DFT results

formula, symmetry, system, functional, remark, result
Rh, Fm-3m, Os on Rh's site at the coherent twin boundary on (111), PBEsol on r²SCAN geometries, not checked against measurements, "E_seg at the site nearest the fault plane, negative for binding -0.033 eV"
InGaZnO4 quenched into the amorphous state at 3 K ps⁻¹, -, "O atom (bonded to 2 Ga and 1 Zn; 2.76 Å from the defect) at an O vacancy holding one H (charge +1; as H on metal; the missing O was bonded to 2 In and 1 Ga; nearest metals Ga at 1.8 Å, In at 2.0 Å, In at 2.4 Å, Zn at 3.2 Å and Zn at 3.3 Å)", r²SCAN, "not checked against measurements; a learned potential made the glass; without the cell's charged background, about 0.2 eV higher per unit of positive charge; with the core hole its sign may differ", "initial-state contribution to the O 1s binding energy shift from the average over O atoms in the defect-free film 0.32 eV; initial-state contribution to the O 1s binding energy shift, referenced to the same atom with no defect present 0.21 eV"
atomic F adsorbed on α-cristobalite SiO2(101) with 2.4 OSiMe3 and 2.4 OH per nm², -, "coverage 0.61 per nm², reacted: on 1 Si, CH3 came loose from the slab, and in the surface 1 Si-C bond opened", ωB97M-V//r²SCAN+rVV10, not checked against measurements; one of several forms of this termination; other products may be lower, reactive adsorption energy E_ads vs. gas-phase adsorbate (more negative = stronger binding) -3.30 eV
amorphous Al2O3 with 7.2 × 10¹⁴ F atoms/cm², -, "etch step *AlF2 + HCl(g) → *AlF2-Cl + H (on 1 O) (HCl splitting its H-Cl bond), one Al at the site, starting with bonds of 1.65 and 1.72 Å to F and of 1.79 and 1.82 Å to O, simulation cell of 1.11 nm²", r²SCAN+rVV10, "one patch of a glass that a learned potential made; one site of one small amorphous model; the surface is metastable, as it has a lower form", vacuum-referenced highest occupied eigenvalue of the slab prior to the step -8.39 eV; LUMO level of the slab before the etch step (E_vac = 0) -3.91 eV; change in surface-normal dipole per cell at the TS vs. the pre-reaction surface (outward positive) -0.06 e Å
clean monoclinic HfO2(-111), -, "ordered monolayer of the carboxylic acid C13H26O2 (R-COOH → RCOO* + H*, R = dodecyl, H* on a surface anion), 2.29 molecules/nm², 1 per cell", optB88-vdW on rev-vdW-DF2 geometries, this kind of calculation missed its lab check; such changes were mostly too negative, "work function shift ΔΦ on coating (vacuum-level step, excluding band bending) -1.47 eV"
the gas-phase dissociation VO2(OH) → VO(OH) + O, -, -, B2GP-PLYP-D3(BJ)//ωB97X-D3(BJ), not checked against measurements, dissociation energy at 0 K 6.33 eV
Pt, "Fm-3m, #225", "unsupported (111) film with a thickness of 4.07 nm, made, 18 monolayers", r²SCAN on rescaled PBEsol geometries, this method missed its lab check on elements' work functions, WF 5.78 eV
H interstitial in amorphous In-Ga-Zn-O (In:Ga:Zn = 1:4:1), -, avg. over sites, DD-PBE0, "a learned potential made the glass; not checked against measurements; some of its traps are shallow in r2SCAN, and may ionise in a larger cell", "formation energy difference ΔE_f (OH adjacent to two trapped electrons − hydride, q = -1) -0.33 eV"